| Compound | Symmetry | Functional | Formation energy [eV atom⁻¹] |
|---|---|---|---|
| Cd2HfNbO6 | R-3 | hybrid DFT (HSE06) | -2.38 |
| CuHgZnAlSe4 | I-4, tetragonal | hybrid DFT (HSE06) | -0.70 |
| RbHf6(CN2)2F21 | C2/m, monoclinic | r²SCANh | -3.33 |
| ordered CaIn2As1.5P0.5 | P3m1, trigonal | r²SCAN+rVV10 | -0.77 |
| ZnV4N3 | P-6m2 | DFT (r2SCAN) | -0.99 |
| RhIr3O8 | Cmmm, orthorhombic | DFT (r2SCAN) | -0.97 |
| HoRuGe | Pnma, orthorhombic | DFT (r2SCAN) | -0.79 |
| BaSe2 (barium diselenide) | C2/c, monoclinic | r²SCAN+rVV10 | -1.63 |
| Ba2AuP | Cmcm | r²SCAN+rVV10 | -0.96 |
| CuBO2 | I-4m2, tetragonal | DFT (r2SCAN) | -1.65 |
| NdMnB4 | Pbam | DFT (r2SCAN) | -0.52 |
| ZnSn3O4 | Fm-3m, cubic | hybrid DFT (HSE06) | -1.23 |